DFT results

- Cs2Pt3S2Se2 (Fmm2, no. 42): SevenNet-l3i5 (machine-learned potential) lowest zone-center optical phonon frequency (negative if imaginary) 37.93 cm-1